{"compound": "InGaZnO4 in the amorphous phase", "system": "O atom (bonded to 1 In, 1 Ga and 2 Zn; 2.73 Å from the defect) at an O vacancy holding two H (charge +2; as one H on metal and a hydroxyl; the missing O was bonded to 2 In, 1 Ga and 1 Zn; nearest metals Ga at 2.0 Å, In at 2.2 Å, Zn at 2.5 Å, In at 2.5 Å and Zn at 3.2 Å)", "method": "HSE06 on r²SCAN geometries", "remark": "such values missed their lab check; a learned potential made the glass", "quadrupole coupling C_Q of ¹⁷O [MHz]": 3.46}
{"compound": "breakdown of CH3N(C)CH2CCH already adsorbed on nickel (111) into CH3N(C)CH2C* and CH*", "method": "r²SCAN+rVV10//rev-vdW-DF2", "remark": "the same calculation in rev-vdW-DF2 missed its lab check", "activation barrier from the adsorbed reactant [eV]": 1.27}
{"compound": "solid Ga2(NHtBu)2Cl4", "system": "molecular solid crystallizing in P21/c, primitive cell containing 2 formula units", "method": "PBE0-D4//rev-vdW-DF2", "remark": "the same calculation in rev-vdW-DF2 missed its lab check on differences between like compounds; melting and decomposition are ignored; this method overstates metal-organics' vapor pressures, on average over tenfold; a very soft mode may overstate the entropy and pressure", "log10 of the vapor pressure in Pa (25 °C)": -2.9, "log10 of the vapor pressure in Pa (100 °C)": 1.0, "log10 of the vapor pressure in Pa (150 °C)": 2.9, "log10 of the vapor pressure in Pa (200 °C)": 4.3, "sublimation temperature at a vapor pressure of 1 Torr [K]": 401}
{"compound": "clean Mo(110)", "system": "Cl atom (in Cl4Ta; bonded to Ta, and to Mo of the surface; one of 2 alike) of the adsorbed product of the step TaCl5 → TaCl4* + Cl*, at a coverage of 0.89/nm²", "method": "RPBE ΔSCF on r²SCAN+rVV10 geometries", "remark": "not checked against measurements; the product may have lower forms", "core-level Cl 2p3/2 binding-energy shift (relative to Cl bonded to Ta in gaseous TaCl5, the mean over its unlike such atoms, after adding the adsorbate-free surface's work function) [eV]": -2.30}
{"compound": "5-cation-layer free-standing (110) slab of α-PbO2-structured TiO2 (Pbcn)", "system": "pristine surface, indexed using lattice parameters 4.5, 5.5 and 4.9 Å", "method": "r²SCAN+rVV10", "remark": "this method missed its lab check", "change from the bulk in the spacing between cation layers 1 and 2 (counted from the surface, mean of both faces) [%]": -0.8, "change from the bulk in the spacing between cation layers 2 and 3 (counted from the surface, mean of both faces) [%]": -0.9}
{"compound": "the aqueous equilibrium [Hf(OH)2(H2O)6]²⁺ + H4SiO4 ⇌ [Hf(H3SiO4)(OH)(H2O)5]²⁺ + 2 H2O", "system": "ligand, in any protonation state: silicate", "method": "ωB97M-V/SMD//B3LYP-D4 with 12 explicit outer waters", "remark": "not checked against measurements, and ωB97M-V/SMD's mean absolute error on binding constants is 1.8 log units", "log10 of the equilibrium constant at 25 °C": 2.2, "standard Gibbs energy of reaction at 25 °C [kJ/mol]": -12.7}
{"compound": "gaseous PO2H", "system": "name: hydridodioxophosphorus", "method": "binary-encounter-Bethe (BEB) theory on Hartree-Fock orbitals with an ωB97M-V threshold", "remark": "not checked against measurements", "electron-impact ionization rate coefficient (Maxwellian electrons, kT = 2 eV) [m³/s]": 2.7e-17, "electron-impact ionization rate coefficient (Maxwellian electrons, kT = 3 eV) [m³/s]": 3.8e-16, "electron-impact ionization rate coefficient (Maxwellian electrons, kT = 5 eV) [m³/s]": 3.8e-15, "electron-impact ionization rate coefficient (Maxwellian electrons, kT = 10 eV) [m³/s]": 2.7e-14}
{"compound": "Br⁻ production by DEA to gas-phase SeO2Br with SeO2 as the neutral fragment", "method": "B2GP-PLYP-D3(BJ)//ωB97X-D3(BJ)", "remark": "not checked against measurements", "thermochemical threshold energy at 0 K [eV]": -3.19}
{"compound": "atomic F on H/Si(100)-(2×1) with a single H bonded to every dimer atom", "system": "surface coverage 0.85 /nm²", "method": "r²SCAN+rVV10", "remark": "a bond of the surface opens; some Bader basins are ill defined", "net Bader charge on the adsorbate [e]": -0.89}
{"compound": "a-InGaZnO (In:Ga:Zn = 2:1:2)", "system": "Zn atom (bonded to 4 O; 3.20 Å from the defect) at interstitial H (charge +1; as a hydroxyl; nearest metals Zn at 2.5 Å, Zn at 2.6 Å, In at 2.8 Å, Zn at 2.9 Å and Zn at 3.0 Å)", "method": "HSE06 on r²SCAN geometries", "remark": "such values missed their lab check; a learned potential made the glass", "quadrupole coupling C_Q of ⁶⁷Zn [MHz]": 20.4}
{"compound": "reaction IrHCl2(g) → IrCl2(g) + H(g)", "method": "r²SCAN-D4//ωB97X-D3(BJ)", "remark": "not checked against measurements", "bond dissociation energy at 0 K [eV]": 2.84}
{"compound": "t-HfO2 (P42/nmc)", "system": "+2% biaxial strain relative to the polar phase's (101) plane, lowest-energy orientation for this phase", "method": "r²SCAN+rVV10", "remark": "this method missed its lab check; the tetragonal cell is distorted, and is tetragonal only on average", "energy relative to the polar Pca21 film [meV per formula unit]": 57.4}
{"compound": "clean Ru(0001)", "system": "full inhibitor layer of acetone (bound by acetone → C3H5O* + ½ H2), 1.57 nm² supercell, coverage of 4.4 molecules/nm²", "method": "r²SCAN+rVV10", "diameter of the widest opening once the most weakly held molecule is removed [Å]": 2.0, "fraction of the surface covered by the molecules' van der Waals spheres": 0.93, "diameter of the widest opening [Å]": 1.4, "mean height of the molecules' top atoms above the surface [Å]": 4.4}
{"compound": "electron-impact fragmentation of IrF2(OH) gas into the positive ion IrF2⁺ and the negative ion OH⁻", "method": "r²SCAN-D4//ωB97X-D3(BJ)", "remark": "not checked against measurements", "thermochemical threshold energy at 0 K [eV]": 11.57}
{"compound": "clean Co(0001)", "system": "ordered monolayer of the phosphonic acid C12H27O3P (R-PO(OH)2 → RPO3* + H2, R = dodecyl)", "method": "BEEF-vdW on rev-vdW-DF2 geometries", "remark": "this kind of calculation missed its lab check", "packing density with the lowest energy per molecule (out of 3.17, 3.81 and 4.76) [molecules/nm²]": 4.76}
{"compound": "amorphous Si3N4 with 4.3 NH2 and 4.3 NH per nm²", "system": "HfCl4 adsorbed on a full inhibitor layer of trichloro(propyl)silane (bound by Si(nPr)Cl3 + H* → SiC3H7Cl2* + HCl; 2.6 per nm²), less one molecule per cell,, 1.16 nm² cell, gas at 10 Pa", "method": "transition-state theory on rev-vdW-DF2//r²SCAN+rVV10", "remark": "not checked against measurements; one patch of a glass that a learned potential made; the slab has a lower form; with estimated vibrations", "log10 of the equilibrium fractional coverage by the intact molecule, ignoring reactions (250 °C)": -10.5}
{"compound": "interstitial O in amorphous In-Zn oxide (In:Zn = 1:5)", "system": "at a site where it rests at charge 0 as a peroxide ion, with O bonded to Zn at 1.99 Å, In at 2.21 Å, and O bonded to Zn at 2.03 Å, In at 2.20 Å, In at 2.47 Å, Fermi level at the conduction band minimum, against ½O2", "method": "DD-PBE0", "remark": "a learned potential made the glass; not checked against measurements, and a related check on crystals missed; one site in one model", "formation energy (charge 0) [eV]": 0.69, "formation energy (charge -2) [eV]": -1.38}
{"compound": "Ti(NH)I3* → TiNI3* + H* on N/Ti-terminated TiN(100)", "method": "harmonic transition-state theory on rev-vdW-DF2", "remark": "this method missed its lab check on barriers", "log10 of the forward rate constant in s⁻¹ (200 °C)": -2.6, "log10 of the forward rate constant in s⁻¹ (300 °C)": 0.1, "log10 of the forward rate constant in s⁻¹ (400 °C)": 1.9, "log10 of the backward rate constant in s⁻¹ (300 °C, per site at unit coverages)": 8.0}
{"compound": "3C-silicon carbide", "system": "carbon–silicon divacancy (V_C–V_Si), 3C polytype, charge -1, spin 1/2, about Cs symmetry, nucleus: Si with 4 C at 1.83 to 1.91 Å, 1.83 Å from the atom with the most spin, mean of 2 alike", "method": "r²SCAN on HSE06 geometries", "remark": "the isotropic part lacks core polarization", "isotropic ²⁹Si hyperfine coupling a [MHz]": 29.6, "axial ²⁹Si hyperfine coupling b (A∥ = a + 2b) [MHz]": 0.89}
{"compound": "O2_i molecule in a-In-Ga-Zn-O at an In:Ga:Zn atomic ratio of 3:1:2", "system": "site next to a void, relaxing at q = 0 to triplet O2 with no O–metal bonds", "method": "DD-PBE0", "remark": "a learned potential made the glass; not checked against measurements, and a related check on crystals missed; one site in one model; includes a lasting rearrangement of the glass", "transition level below conduction band (0/-2) [eV]": 1.08, "transition level below conduction band (0/-1) [eV]": 1.56, "transition level below conduction band (-1/-2) [eV]": 0.60}
{"compound": "single gas-phase pair of neutral As and Ta atoms", "system": "lowest-lying state found, central collision (b = 0), energy in the centre-of-mass frame", "method": "scalar-relativistic r²SCAN", "remark": "not checked against measurements", "distance of closest approach (at 300 eV) [Å]": 0.896, "distance of closest approach (at 1000 eV) [Å]": 0.667, "distance of closest approach (at 3000 eV) [Å]": 0.4919}
{"compound": "isolated slab with 5 metal-atom layers built from bulk P21/c ZrO2 in the (101) orientation", "system": "without adsorbed species", "method": "PBEsol on r²SCAN+rVV10 geometries", "remark": "not checked against measurements", "surface energy (mean of both faces) [J/m²]": 1.6, "energy relative to the bulk monoclinic (P21/c) phase [meV per cation]": 828.8, "magnitude of the difference between its faces' vacuum levels [eV]": 0.00}
{"compound": "gaseous GeHMeCl", "system": "name: chlorohydrido(methyl)germanium", "method": "ωB97M-V//ωB97X-D3(BJ)", "remark": "not checked against measurements", "vertical ionization energy [eV]": 8.41, "adiabatic ionization energy [eV]": 7.37, "vertical electron affinity [eV]": 1.31, "adiabatic electron affinity [eV]": 2.15, "anion vertical detachment energy [eV]": 2.73}
{"compound": "gaseous MgEt2⁺", "system": "doublet, cation of: diethylmagnesium", "method": "ωB97X-D3(BJ)", "zero-point energy [eV]": 3.419}
{"compound": "clean W(110)", "system": "reaction Hf(NMe2)4 → Hf(NMe2)3* + NMe2* (Hf(NMe2)4 = tetrakis(dimethylamido)hafnium) at a full inhibitor layer of diethyl sulfide (bound by Et2S → C2H5S* + C2H5*; 2.7 per nm²), 1.48 nm² slab cell, gas phase at 10 Pa", "method": "transition-state theory on rev-vdW-DF2//r²SCAN+rVV10", "remark": "not checked against measurements; the inhibitors move aside, over an unknown barrier; the product can fall back, so it assumes a further step that takes 1 s; with estimated vibrations", "log10 of the net rate per site in s⁻¹, ignoring competing reactions (150 °C)": -34.6, "log10 of the net rate per site in s⁻¹, ignoring competing reactions (250 °C)": -31.7, "log10 of the net rate per site in s⁻¹, ignoring competing reactions (350 °C)": -29.8}
{"compound": "(Ga,Ta)-codoped Hf0.5Zr0.5O2 in the non-polar Pbcn phase, with Ga on 12.5% and Ta on 12.5% of cation sites", "system": "fully relaxed, single Hf12Zr12Ga4Ta4O64 SQS", "method": "r²SCAN+rVV10", "effective coordination number of Ta": 5.7, "mean bond length of Ta [Å]": 1.982, "effective coordination number of O": 2.8, "mean bond length of O [Å]": 2.056}
{"compound": "breakdown of CH3C(C)NC(CH3)NC(CH2)CH2 already adsorbed on copper (111) into CH3C(N)NC(CH2)CH2* and CH3CC*", "method": "harmonic transition-state theory on RPBE//rev-vdW-DF2", "log10 of the forward rate constant in s⁻¹ (200 °C)": 2.6, "log10 of the forward rate constant in s⁻¹ (300 °C)": 4.5, "log10 of the forward rate constant in s⁻¹ (400 °C)": 5.9, "log10 of the backward rate constant in s⁻¹ (300 °C, per site at unit coverages)": 0.9}
{"compound": "gas-phase reaction PH2(tBu) → PH(tBu) + H", "method": "a collision-limit estimate on CCSD(T)//PBE0-D3(BJ)", "remark": "not checked against measurements", "log10 of an upper bound on the high-pressure rate constant in s⁻¹ (200 °C)": -20.7, "log10 of an upper bound on the high-pressure rate constant in s⁻¹ (300 °C)": -14.1, "log10 of an upper bound on the high-pressure rate constant in s⁻¹ (400 °C)": -9.5}
{"compound": "Lu-substituted GaN in the zinc blende structure, with a Lu cation site fraction of 8.33%", "system": "fully relaxed, single Ga44Lu4N48 SQS", "method": "HSE06 on r²SCAN+rVV10 geometries", "remark": "not checked against measurements", "highest filled level relative to the wurtzite phase's (aligned at the anions) [eV]": -0.01, "lowest empty level relative to the wurtzite phase's (aligned at the anions) [eV]": -0.16}
{"compound": "stack of monoclinic HfO2(010) between Mo(110) electrodes", "system": "at interface 1", "method": "DFT-r2SCAN", "remark": "one small model of the interface", "areal density of Mo-Hf bonds from electrode to oxide [per nm²]": 5.6, "mean length of Mo-Hf bonds from electrode to oxide [Å]": 3.26, "areal density of Mo-O bonds from electrode to oxide [per nm²]": 14.0, "mean length of Mo-O bonds from electrode to oxide [Å]": 2.18}
{"compound": "Pt5TlAs", "space_group": "P4/mmm", "system": "geometry optimized at the r²SCAN level", "method": "r²SCAN + Boltzmann transport with a constant relaxation time", "remark": "this method missed its lab check on Hall coefficients for a constant mean free path; a component's sign depends on the scattering that is assumed", "ordinary weak-field Hall coefficient at 295 K (negative if electron-like) (field along a) [×10⁻¹⁰ m³/C]": 9.19, "ordinary weak-field Hall coefficient at 295 K (negative if electron-like) (field along c) [×10⁻¹⁰ m³/C]": 8.89, "ordinary weak-field Hall coefficient at 295 K (negative if electron-like) (averaged over directions) [×10⁻¹⁰ m³/C]": 9.09}
{"compound": "second transition state (TS2) on the pathway in which HF2⁻ attacks AlF2(H2O)-OAl(OH)2(H2O) (a cluster representing Al2O3) in water and breaks its Al–O bond", "system": "3 further explicit waters, etchant at 1 mol/L, a path on which the metal first binds the new group; at this point: Al-F forms and H transfer", "method": "B3LYP-D4/C-PCM", "Al-O distance (bond to the leaving group) [Å]": 1.906, "magnitude of the imaginary frequency [cm-1]": 74, "Al-F distance (forming bond) [Å]": 2.845, "angle between the forming bond and the bond to the leaving group [degrees]": 84}